Computed values

monoclinic Sr$_{5}$N$_{2}$Se$_{2}$ [C2/m] (+1.5% biaxial strain in the (001) plane) was studied in MACE-MPA-0 (machine-learned potential), where its energy relative to the unstrained structure equals 3.238 meV atom⁻¹ and its average of the two in-plane principal stresses (tension taken as positive) equals 1.249 GPa.

Within PBEsol, luzonite Cu$_{3}$AsS$_{4}$ (at 3 GPa) is found to have an optical reflectivity at a wavelength of 589 nm of 32.14 %, a n(589 nm) of 3.348, an optical extinction coefficient at a wavelength of 589 nm of 0.911, a n(193 nm) of 2.465 and an optical extinction coefficient at a wavelength of 193 nm of 1.546. Experiment gives Cu3AsS4 (enargite, Pmn21) at ambient pressure a refractive index of 3.089 (middle principal value).

Within mBEEF, trigonal TaMoCo [P3m1] is found to have a net spin moment of 0.50 μ_B/atom.

monoclinic Al$_{3}$GaBP$_{5}$ [Cm] (+2% uniaxial strain along [001], other dimensions held) was studied in r2SCAN, where its electron effective mass m* equals 0.34 m_e.

Cs2YScSe4 [P-3m1] was studied in HSE06, where its enthalpy of formation equals -1.86 eV per atom.

rhombohedral K$_{5}$HCl$_{4}$ [R-3m] was studied in PET-MAD-S 1.6 (machine-learned potential), where its lowest optical phonon frequency at Γ (imaginary shown as negative) equals 46.31 cm⁻¹.

triclinic C$_{22}$H$_{12}$Se$_{4}$ [P-1] was studied in rVV10, where its V/N equals 11.5 Å³/atom.

Within r2SCAN, tetragonal BeHg$_{4}$Te$_{5}$ [I-4] (+1.6% biaxial strain in the (001) plane) is found to have a V/N of 32.8 Å³/atom.

rhombohedral HgZn$_{4}$S$_{2}$Se$_{3}$ [R3m] (-0.8% biaxial strain in the (10-10) plane) was studied in HSE06, where its theoretical lowest direct band-gap energy E$_{dir}$ equals 1.856 eV, its energy relative to the unstrained structure equals 1.126 meV atom⁻¹ and its average of the two in-plane principal stresses (tension taken as positive) equals -0.897 GPa.

orthorhombic HfNiGe$_{2}$ [Pmn2$_{1}$] was studied in PBEsol, where its density of states N(E) averaged over approximately E$_{F}$ ± 0.2 eV equals 0.386 states/eV per atom.

orthorhombic IrCo$_{3}$Ni [Imm2] (-2% biaxial strain in the (010) plane) was studied in rVV10, where its V/N equals 11.7 Å³/atom.

triclinic Zr$_{8}$OsRu [P-1] (+1.6% uniaxial strain along [001], other dimensions held) was studied in PBEsol, where its theoretical bandgap energy equals 0.00 eV.

tetragonal LiHgPS$_{4}$ [I-4] was studied in AM05, where its enthalpy of formation equals -0.47 eV per atom.

paraelectric BaAl$_{2}$O$_{4}$ (-2.4% biaxial strain in the (0001) plane) was studied in HSE06, where its lattice constant a equals 5.084 Å, its c equals 8.985 Å, its D$_{calc}$ equals 4.215 g/cm3, its avg. NN distance r$_{NN}$ equals 1.898 Å, its distance from aluminum to the closest atom in its first coordination shell equals 1.737 Å and its first-shell Al bond distance (max.) equals 1.748 Å. As measured, unstrained BaAl2O4 (P63) has a density of 3.99 g/cm³. As measured, unstrained BaAl2O4 (hexagonal P6_322, P6322) has a = 5.221, c = 8.79 Å.

A sheet of VS2 (on the lattice of TaS2) was studied in PBEsol, where its lowest optical phonon frequency at Γ (imaginary shown as negative) equals 78.28 cm⁻¹.

tetragonal BaZnGa$_{2}$In [I-4m2] was studied in PBEsol+D3, where its density of states N(E) averaged over approximately E$_{F}$ ± 0.2 eV equals 0.324 states/eV per atom.